DFT results

r²SCAN+SOC predicts that trigonal Ag2LaSrAs2 [P-3m1, #164] has a density of states within about 0.2 eV of the Fermi level of 0.354 states/eV per atom.

r2SCAN meta-GGA predicts that orthorhombic ZrSrO3 [Pnma, #62] has a lowest optical phonon at the zone centre (negative if imaginary) of 95.34 cm⁻¹, a mean electronic relative permittivity of 4.246 and a long-wavelength refractive index (mean over directions) of 2.061.